Formula & Symmetry & Functional & Result \\
\hline
TlGa$_3$Al$_3$Sb$_7$ & R3m & r2SCAN & theoretical density 5.273 g/cc; mean NN distance 2.678 Å; length of lattice vector a 4.408 Å; c 75.63 Å; average of the 4 shortest interatomic distances from the Tl site 2.814 Å \\
CsKNaSb & P$\bar{3}$m1 & r²SCAN0 & computed lowest direct bandgap 1.848 eV \\